| formula | space group | theory | calculated Eg [eV] |
|---|---|---|---|
| Ti-Mo-Ir-Co compound TiMoIr2Co4 | Amm2 | r2SCAN | 0.00 |